crystal  system  theory  remark  result
gas-phase reaction Si(CH3)2(N(CH3)2)2 + HOSiH2OSiH2OH → Si(CH3)2(N(CH3)2)(OSiH2OSiH2OH) + HN(CH3)2  second reactant: a molecular model of a pair of neighbouring silanols; surface modeled: silica  r2SCAN-D4//ωB97X-D3(BJ)  not checked against measurements  reaction enthalpy at 298 K -99.6 kJ/mol
N diffusing outward at the Ir(111) surface  the most weakly bound atom of an adsorbed layer of 10.3 N atoms/nm² (6 per cell), with the others left on the surface, from its most stable site 2.15 to 4.3 Å deep to that up to 2.15 Å deep  BEEF-vdW + harmonic transition-state theory on rescaled rev-vdW-DF2 geometries and vibrations  not checked against measurements  log10 of the rate constant in s⁻¹ (200 °C) 0.5; log10 of the rate constant in s⁻¹ (300 °C) 2.8; log10 of the rate constant in s⁻¹ (400 °C) 4.3
the gas-phase dissociative ionization e⁻ + GeCl2(NMe2) → GeCl2⁺ + NMe2 + 2 e⁻  -  ωB97M-V//ωB97X-D3(BJ)  not checked against measurements  thermochemical threshold energy at 0 K 11.28 eV
Si(001)-2×1:H with one Ga substituent at the partner site of the first atom's dimer  reaction H* + H* → H2(g) (recombinative desorption) at neighbouring atoms of two dimers in one row (Si-H and Si-H), no H on Ga, 2.36 nm² cell  RPBE//r2SCAN+rVV10  r2SCAN+rVV10 missed its lab check on barriers  activation barrier 2.06 eV; reverse barrier (from the adsorbed products) 0.00 eV; overall barrier (largest rise from any state to a later one, desorption included) 2.06 eV